DFT results

1. clean InAs(110), reaction Zn(CH3)2(g) → ZnCH3* + CH3* (dissociative adsorption; ZnCH3 goes to the As atom and CH3 to the In atom) at two bonded surface atoms (bare In and bare As), 1.57 nm² cell: r2SCAN+rVV10 d(Zn-As) of the new bond, product 2.32 Å, d(C-In) of the new bond, product 2.17 Å